Compound, System, Theory, Remark, C_Q (e²qQ/h) of ¹⁷O [MHz], EFG asymmetry parameter η
amorphous InGaZnO4 generated with a cooling rate of 3 K/ps, "O atom (bonded to 3 In and 1 Zn at 1.96 to 2.36 Å), non-defective cell, melt-quench realization 4", DFT (r2SCAN), such values missed their lab check; a learned potential made the glass, -2.32, 0.40